a collision-limit estimate on ωB97M(2)//PBE0-D3(BJ) run on the gas-phase reaction La(OAc)3 → La(OAc)2 + OAc (remark: not checked against measurements; the functionals disagree widely) finished: upper-bound log10 k(p→∞) at 200 °C, with k in s⁻¹ = -45.3, upper-bound log10 k(p→∞) at 300 °C, with k in s⁻¹ = -34.0, upper-bound log10 k(p→∞) at 400 °C, with k in s⁻¹ = -26.1
a collision-limit estimate on PBE0-D3(BJ) run on the gas-phase reaction Al(hfac)3 → Al(hfac)2 + hfac, hfac: hexafluoroacetylacetonato (remark: not checked against measurements) finished: upper-bound log10 k(p→∞) at 200 °C, with k in s⁻¹ = -22.8, upper-bound log10 k(p→∞) at 300 °C, with k in s⁻¹ = -15.0, upper-bound log10 k(p→∞) at 400 °C, with k in s⁻¹ = -9.5
a collision-limit estimate on PBE0-D3(BJ) run on gas-phase reaction Bi(SMe)3 → Bi(SMe)2 + SMe (remark: not checked against measurements) finished: upper-bound log10 k(p→∞) at 200 °C, with k in s⁻¹ = -4.5, upper-bound log10 k(p→∞) at 300 °C, with k in s⁻¹ = -0.4, upper-bound log10 k(p→∞) at 400 °C, with k in s⁻¹ = 2.5
a collision-limit estimate on PBE0-D3(BJ) run on gas-phase reaction AlCl2(NEt2) → AlCl(NEt2) + Cl (remark: not checked against measurements) finished: upper-bound log10 k(p→∞) at 200 °C, with k in s⁻¹ = -35.8, upper-bound log10 k(p→∞) at 300 °C, with k in s⁻¹ = -26.5, upper-bound log10 k(p→∞) at 400 °C, with k in s⁻¹ = -20.0
a collision-limit estimate on CCSD(T)//PBE0-D3(BJ) run on the gas-phase reaction Zr(hmds)(OMe)3 → Zr(OMe)3 + hmds, hmds: bis(trimethylsilyl)amido (remark: not checked against measurements) finished: upper-bound log10 k(p→∞) at 200 °C, with k in s⁻¹ = -28.9, upper-bound log10 k(p→∞) at 300 °C, with k in s⁻¹ = -20.1, upper-bound log10 k(p→∞) at 400 °C, with k in s⁻¹ = -13.9
a collision-limit estimate on ωB97M(2)//PBE0-D3(BJ) run on gas-phase reaction Fe(mmp)3 → Fe(mmp)2 + mmp, mmp: 1-methoxy-2-methyl-2-propoxo (remark: not checked against measurements) finished: upper-bound log10 k(p→∞) at 200 °C, with k in s⁻¹ = -8.2, upper-bound log10 k(p→∞) at 300 °C, with k in s⁻¹ = -3.0, upper-bound log10 k(p→∞) at 400 °C, with k in s⁻¹ = 0.6
a collision-limit estimate on ωB97M-V//PBE0-D3(BJ) run on the gas-phase reaction [CoCl2]2 → 2 CoCl2 (remark: not checked against measurements; spin-contaminated; a ground state's spin is unsure) finished: upper-bound log10 k(p→∞) at 200 °C, with k in s⁻¹ = 3.6, upper-bound log10 k(p→∞) at 300 °C, with k in s⁻¹ = 6.0, upper-bound log10 k(p→∞) at 400 °C, with k in s⁻¹ = 7.7
a collision-limit estimate on ωB97M(2)//PBE0-D3(BJ) run on the gas-phase reaction TeMePh → TeMe + Ph (remark: not checked against measurements; spin-orbit coupling is treated only roughly) finished: upper-bound log10 k(p→∞) at 200 °C, with k in s⁻¹ = -11.6, upper-bound log10 k(p→∞) at 300 °C, with k in s⁻¹ = -6.4, upper-bound log10 k(p→∞) at 400 °C, with k in s⁻¹ = -2.8